First-principles data

crystal & case & theory & remark & vacuum potential energy step change from the unmodified surface, relative to the deep-slab potential [eV] \\
\hline
mixed H/Br-terminated Ge(111), made from the one-H-per-top-Ge-atom surface by replacing 7.2 H per nm² with Br & 1.25 nm² cell & r²SCAN+rVV10 & this method missed its lab check on level shifts & 1.28 \\
initially clean α-MoO$_{3}$(010) surface after adsorption of 7.0 HF molecules per nm² & 1.29 nm² cell & RPBE//r²SCAN+rVV10 & a rebuilt layer, which a real surface needn't reach; the slab may be too thin & -0.49 \\
Si(100)-p(2×2) + 13.5 N/nm², adsorbed on the bare buckled-dimer surface & 1.18 nm² cell & rev-vdW-DF2//r²SCAN+rVV10 & a rebuilt layer, which a real surface needn't reach; r2SCAN+rVV10 missed its lab check on level shifts & -0.28 \\
F-substituted GaN(0001) (1.0 N per nm² → 3 F each, F/Ga_top = 3/4) & 1.05 nm² cell & HSE06//r²SCAN+rVV10 & a rebuilt layer, which a real surface needn't reach; the polar slab has an unscreened field & -0.46 \\
fluorinated rutile GeO$_{2}$(110) surface with 5.6 terminal and 5.6 bridging F atoms per nm², in which 1.9 O atoms per nm² are then each replaced by 2 F & 1.07 nm² cell & r²SCAN+rVV10 & a rebuilt layer, which a real surface needn't reach; sensitive to the slab's thickness & 0.08 \\
pristine anatase TiO$_{2}$(001) after O-to-S substitution at 10.9 sites per nm² & 1.28 nm² cell & RPBE//r²SCAN+rVV10 & a rebuilt layer, which a real surface needn't reach; the starting surface has a lower form & 1.30 \\
initially clean, unterminated 4H-SiC(11$\bar{2}$0) after adsorbing 7.5 nm⁻² of F & 1.07 nm² cell & rev-vdW-DF2//r²SCAN+rVV10 & r2SCAN+rVV10 missed its lab check on level shifts & 1.18 \\
rearranged NH$_{2}$- and NH-terminated amorphous Si$_{3}$N$_{4}$ surface at an adsorbed HCl coverage of 0.9 nm⁻² & 1.16 nm² cell & HSE06//r²SCAN+rVV10 & a rebuilt layer, which a real surface needn't reach; one patch of a glass that a learned potential made; the starting surface has a lower form & -0.10 \\